We ran r2SCAN+rVV10 on a surface Ti atom (bonded to 5 N, and to O and Al of the adsorbate; 0.1 Å below the adsorbate-free surface's top heavy atom) beside the adsorbed product of the step AlMe2(OiPr) → AlMe(OiPr)* + Me* on clean TiN(100) (surface coverage 0.86 nm⁻²) (remark: the program warned about the relaxation's electronic state; the product may have lower forms) and found that its smallest bond length d(Ti–N) is 2.00 Å, its d_max(Ti–N) is 2.29 Å, its interatomic distance of the Ti-O bond (substrate to adsorbate) is 2.24 Å and its interatomic distance of the Ti-Al bond (substrate to adsorbate) is 2.51 Å.